Sb at the Σ7 (21-30)[0001] symmetric tilt grain boundary in hcp Ru, one solute atom per 0.61 nm² | RPBE (remark: only its sign in r2SCAN was checked against measurements; the host has moments that may be an artifact) | solute-induced change in the work of separation per solute atom in the Rice-Wang model, lowest-energy site on either fracture surface (negative = embrittling): -1.85 eV
hydrogen interstitial (H_i) in a-In-Ga-Zn-O with In:Ga:Zn = 10:1:1, mean of the samples | DD-PBE0 + transition-state theory with r²SCAN prefactors (remark: a learned potential made the glass; the activation energy is too high, to judge by measurements) | log10 D (cm²/s) at 100 °C, E_F at the CBM, with trapping in charge state -1: -19.4 | log10 D (cm²/s) at 200 °C, E_F at the CBM, with trapping in charge state -1: -15.6 | log10 D (cm²/s) at 300 °C, E_F at the CBM, with trapping in charge state -1: -13.1
rutile GeO2 in P42/mnm, F on O's site next to N on O's site, charge +1, spin 1/2, about C2v symmetry, nucleus: O with 3 Ge at 1.81 to 1.91 Å, 2.94 Å from the atom with the most spin, mean of 2 alike | r²SCAN on HSE06 geometries (remark: in a test radical the isotropic part was over 25% off the all-electron value) | isotropic hyperfine interaction with the oxygen-17 nucleus: 1.79 MHz | ¹⁷O dipolar hyperfine coupling T (A∥ = a_iso + 2T): -0.18 MHz
non-crystalline In-Zn oxide of metal composition In:Zn = 1:5, O atom (bonded to 4 Zn; 3.73 Å from the defect) at interstitial H (charge -1; as a hydroxyl; nearest metals Zn at 2.5 Å, Zn at 2.5 Å, Zn at 2.5 Å, Zn at 2.6 Å and Zn at 3.1 Å) | r²SCAN (remark: not checked against measurements; a learned potential made the glass; it may ionize in a larger cell; metals trap two of the electrons, and in HSE06 such forms are almost never as stable as charge +1; without the cell's charged background, about 0.2 eV higher per unit of positive charge; with the core hole its sign may differ) | initial-state ΔBE(O 1s) vs. the O mean in the defect-free film: 0.03 eV | initial-state ΔBE(O 1s) vs. the same atom without the defect: -0.19 eV
reduced-density amorphous InGaZnO4 (ρ = 5.24 g cm⁻³), In atom (neighbours O at 2.09, 2.10, 2.15, 2.18 and 2.22 Å; nearest metal Zn at 3.21 Å; 3.49 Å from the defect) at an O vacancy with one H 4.1 Å away (charge 0; as H on metal; the missing O was bonded to 2 In and 1 Zn; the metals nearest to the vacant site are In at 1.8 Å, In at 1.9 Å, Zn at 2.2 Å, Zn at 2.5 Å and In at 3.5 Å) | LAK on r²SCAN geometries (remark: not checked against measurements; a learned potential made the glass; the isotropic part lacks core polarization; this form is never the stable one in HSE06) | A_iso(¹¹⁵In): 42.6 MHz | smallest-magnitude principal value of the ¹¹⁵In hyperfine tensor: 41.6 MHz | ¹¹⁵In hyperfine interaction along the principal axis of second-strongest coupling: 42.3 MHz | ¹¹⁵In hyperfine interaction along the principal axis of strongest coupling: 44.0 MHz
ZnF2(110), ligand transfer F* + SiHCl(CH3)2 → H* + SiFCl(CH3)2, which hands H to a top Zn atom (originally bonded to 5 F), 1.65 nm² cell | r²SCAN+rVV10 | transition-state Bader charge of the reacting Zn atom: 1.26 e | transition-state Bader charge of the reacting F atom: -0.88 e | transition-state Bader charge of the reacting Si atom: 2.96 e | transition-state Bader charge of the reacting H atom: -0.41 e
cubic O3Y2, Cu(Y), Y site in a shell of 6 O, mean radius 2.28 Å, charge states +1 and 0 with net moments of 1 μB and 2 μB respectively, the +1 state being metastable | HISS (remark: may be a broken-symmetry spin state; such values missed their lab check) | lattice relaxation energy in charge state +1, starting from the relaxed structure of charge state 0: 1.11 eV | Huang–Rhys factor for lattice relaxation after the charge-state change 0 → +1, evaluated in charge state +1: 38 | effective phonon energy at charge +1, +1/0 configuration coordinate: 24 meV | lattice relaxation energy in charge state 0, starting from the relaxed structure of charge state +1: 1.28 eV | Huang–Rhys factor for lattice relaxation after the charge-state change +1 → 0, evaluated in charge state 0: 38 | effective phonon energy at charge 0, +1/0 configuration coordinate: 29 meV
amorphous In-Ga-Zn oxide (In:Ga:Zn = 3:1:1), O atom (neighbours In at 2.11 Å (which has 5 O), In at 2.16 Å (5 O), In at 2.26 Å (5 O), In at 2.52 Å (6 O)), defect-free, quenched sample 8, 1 eV broadening, energy scale calibrated to ZnO's measured peak | r²SCAN with half a core hole (remark: not checked against measurements; a learned potential made the glass) | cross section at the 1st of 3 maxima in the O K-edge NEXAFS spectrum: 1.28 Mb | O K-edge XAS peak cross-section (peak 2 of 3): 0.63 Mb | absolute height of the 3rd of 3 oxygen K-edge absorption peaks: 0.95 Mb
uncovered MgO(100) substrate, one impact of a neutral 25 eV Ar atom, incident along the normal, aimed at a point 0.1 Å from the middle of the widest gap between the top atoms, on a line that passes 1.40 Å from O at the top and 1.45 Å from Mg at the top, slab at 0 K, depths below the host's highest atom, negative above it | r²SCAN molecular dynamics (remark: the total energy wasn't well conserved; one trajectory, not a mean) | slab kinetic energy at 217.7 fs: 4.79 eV
alpha-quartz O2Si in P3221, #154, Hf(Si)-Zr(Si) pair, charge -1, spin 1/2, about C1 symmetry, nucleus: Si with 4 O at 1.58 to 1.63 Å, 5.16 Å from the atom with the most spin | r²SCAN on HSE06 geometries (remark: a lower, rearranged state exists; the isotropic part lacks core polarization) | isotropic hyperfine interaction with the ²⁹Si nucleus: -12.3 MHz | ²⁹Si dipolar hyperfine coupling T (A∥ = a_iso + 2T): -0.79 MHz
uncovered (110) face of tungsten, O atom (in C4H10O2P; bonded to H and P, and to W of the surface) of reacted BuPO3H2 (split into C4H10O2P (on W) and OH (on W)), adsorption density 0.67 nm⁻² | RPBE ΔSCF on r²SCAN+rVV10 geometries (remark: its lab check passed, but had no case like this; other products may be lower) | O 1s core-level binding energy relative to E_F (calibrated against one experimental peak): 532.97 eV
subsurface interstitial H under the Al-terminated γ-TiAl(110) surface, indices of the four-atom cell, 1.5 H atoms/nm², most stable site 2.15 to 5 Å deep | BEEF-vdW on rescaled rev-vdW-DF2 geometries (remark: the same calculation in rev-vdW-DF2 missed its lab check on pure metals) | H solution energy relative to half a gas-phase H2 molecule (negative if exothermic): 0.08 eV | energy relative to the H adatom: 0.46 eV